First-principles data

Within PBEsol, the band of the bend of OH bonded to Hf (the lower in wavenumber of 2 such; one mode per cell) at the reacting site after the step O-Hf(C5H5)(OH)2* + H2O → O-Hf(OH)3* + CpH (earlier: HfCp(NMe2)3 binds at O-H and loses NMe2 as HNMe2, then H2O replaces the grafted group's NMe2 with OH, releasing HNMe2 (twice)) on α-cristobalite SiO2(101) with 4.9 single silanols per nm² (1.6 nm² cell) (remark: not checked against measurements; the product may have lower forms; rough, from few k-points) is found to have an infrared intensity (per cell, summed over both in-plane directions) of 150 km/mol. A surface Ru atom (bonded to H and 9 Ru; level with the adsorbate-free surface's top heavy atom) beside the adsorbed product of the step Ru(EtCp)2 → Ru(EtCp)* + EtCp* on bare Ru(0001) slab (surface concentration Γ = 0.99 nm⁻²) was studied in PBEsol ΔSCF on r2SCAN+rVV10 geometries (remark: its lab check passed, but had no case like this; the product may have lower forms), where its core-level Ru 3d5/2 binding energy (from the Fermi level, calibrated to one measured line) equals 279.78 eV and its core-level Ru 3d5/2 binding-energy shift (relative to the substrate's own line) equals -0.21 eV. H_{i}-Ca_{Hf} in monoclinic hafnium oxide (lowest-energy configuration for each charge state) was studied in HSE06 (remark: the pair may not be bound; not checked against measurements), where its relaxation volume (charge -3, Fermi level at the valence band top) equals 12.2 Å³, its relaxation volume (charge -3, Fermi level at the conduction band bottom) equals 12.0 Å³, its slope of the formation energy with tensile biaxial strain in the (001) plane (charge -3, Fermi level at the valence band top) equals -278 meV/% and its slope of the formation energy with tensile strain under uniaxial stress along [100] (charge -3, Fermi level at the valence band top) equals -185 meV/%. The band of the bend of OH bonded to three Al (the 4th highest in wavenumber of 4 such; 2 modes per cell) at the reacting site after the step O-H* + SiMe3(NMe2) → O-SiMe3* + HNMe2 on hydroxylated α-Al2O3(1-102) with terminal and bridging OH densities of 4.1 and 4.1 nm⁻² (1.2 nm² per periodic cell) was studied in r2SCAN+rVV10 (remark: not checked against measurements; the product may have lower forms), where its infrared intensity (per cell, field normal to the surface) equals 55 km/mol. The band of the O-H stretch of OH bonded to Si (8 modes per cell) at the reacting site before the step O-H* + HfCl4 → O-HfCl3* + HCl on fully OH-passivated Si(111) (one group on each first-layer atom) (1.2 nm² per periodic cell) was studied in rev-vdW-DF2 (remark: not checked against measurements; an idealized termination), where its infrared intensity (per cell, field normal to the surface) equals 110 km/mol. One impact of a neutral 25 eV H atom on reconstructed bare β-Si3N4(0001) (incidence along the surface normal, lateral distance 1.78 Å to the N atom 0.8 Å below the top and 0.46 Å to the Si atom 1.9 Å below the top, slab temperature 0 K, at peak projectile force) was studied in r2SCAN (remark: not checked against measurements; one trajectory, not a mean), where its potential energy (relative to the slab at rest and the projectile far away) equals 16.57 eV.